{"formula": "NpBr₃(0001)", "sg": "P6₃/m", "case": "8.7 Å film", "xc": "r²SCAN", "calculated electronic band gap [eV]": 1.7}
{"formula": "Mg₄Pb₄TeS₃Se₄", "sg": "P1", "xc": "HSE", "ρ [g/cc]": 6.202, "average nearest-neighbor distance ⟨dNN⟩ [Å]": 2.746, "cell length a [Å]": 7.223, "cell parameter along the b axis [Å]": 8.091, "c [Å]": 8.192, "average distance d_avg from S to the 6 nearest atoms [Å]": 2.869}
{"formula": "Nb₅Te₄(110)", "sg": "I4/m", "case": "7.3 Å film", "xc": "HSE", "remark": "doubtful: it includes the strain energy of another functional's geometry", "γ_surf [J/m2]": 0.4}
{"formula": "TaVB₄", "sg": "P6/mmm", "xc": "optPBE-vdW", "electronic density of states near the Fermi level (within about 0.2 eV) [states/eV per atom]": 0.405}
{"formula": "TaWGeSi₃", "sg": "P4mm", "xc": "TM", "electronic density of states near the Fermi level (within about 0.4 eV) [states/eV per atom]": 0.235}
{"formula": "Cu3AsSe4", "sg": "I-42m", "case": "B substituting for Cu (site 1 of 2), 1 in 12", "xc": "GGA-PBEsol", "substitution energy E_sub [eV]": 0.6}
{"formula": "SrNiGe₃", "sg": "I4mm", "xc": "r²SCAN", "electronic density of states near the Fermi level (within about 0.4 eV) [states/eV per atom]": 0.326}
{"formula": "ZrRhPdAl(100)", "sg": "I4̄m2", "case": "8.3 Å film", "xc": "r²SCAN", "work function Φ [eV]": 3.9}
{"formula": "RuIr3", "sg": "R-3m", "case": "(11-20) surface, 12.1 Å film", "xc": "GGA-PBEsol", "electronic density of states near the Fermi level (within about 0.2 eV) [states/eV per atom]": 1.221}
{"formula": "Sb₄Te₃(112̄0)", "sg": "R3̄m", "case": "4.3 Å film", "xc": "HSE", "calculated electronic band gap [eV]": 0.0}
{"formula": "Ba₅Mg", "sg": "C2/m", "xc": "GGA-PBEsol", "minimum optical phonon frequency ω_min at the Γ point (imaginary modes negative) [cm^-1]": 34.53}
{"formula": "V₃P(100)", "sg": "I4̄", "case": "11.6 Å film", "xc": "HSE", "remark": "doubtful: it includes the strain energy of another functional's geometry", "γ_surf [J/m2]": 2.7}
{"formula": "Sr₆Sb₃O₂(101)", "sg": "I4/mmm", "case": "4.9 Å film", "xc": "HISS", "electronic density of states near the Fermi level (within about 0.2 eV) [states/eV per atom]": 0.599}
{"formula": "YSc5P6", "sg": "C2/m", "case": "(010) surface, 5.6 Å film", "xc": "r²SCAN", "average nearest-neighbor distance ⟨dNN⟩ [Å]": 2.643, "film thickness (nucleus to nucleus) [Å]": 4.052, "minimum atomic pair distance r_min [Å]": 2.581}
{"formula": "Cd₂In₂O₅(112̄0)", "sg": "R3m", "case": "7.1 Å film", "xc": "r2SCAN+D3(BJ)", "valence band maximum below the vacuum level [eV]": 5.9}
{"formula": "Pd₆SnSb₂", "sg": "P6̄2m", "xc": "GGA-PBEsol", "atomic volume [Å³/atom]": 17}
{"formula": "WAlO₄(100)", "sg": "Cmmm", "case": "15.9 Å film", "xc": "r²SCAN", "γ_surf [J/m2]": 2.5}
{"formula": "CrBr₂", "sg": "P4₂/mnm", "xc": "HISS", "highest spin magnetic moment among all atomic sites [μ_B]": 3.737}
{"formula": "Hf₂CoSn(010)", "sg": "P2₁/m", "case": "7.2 Å film", "xc": "HSE", "work function Φ [eV]": 3.9}
{"formula": "ZrCu₇Al₅", "sg": "Cm", "case": "V_{Cu}⁰ (site 2 of 3), 26-atom cell", "xc": "GGA-PBEsol", "electronic density of states near the Fermi level (within about 0.4 eV) [states/eV per atom]": 0.346}
{"formula": "Lu2ZrO5", "case": "(001) film, about 11 Å thick (on the ordered crystal's own axes), with Y for the outermost Lu", "xc": "HSE", "CBM depth below vacuum [eV]": 1.0}
{"formula": "CoRh₃Pt₂Al₈", "sg": "Cm", "xc": "HSE", "atomic volume [Å³/atom]": 14}
{"formula": "SrCuNiP2", "sg": "I-4m2", "xc": "HSEsol", "electronic density of states near the Fermi level (within about 0.2 eV) [states/eV per atom]": 0.235}
{"formula": "CaLaPt₄In₂(112̄0)", "sg": "P6̄m2", "case": "11.5 Å film", "xc": "GGA-PBEsol", "work function Φ [eV]": 3.8}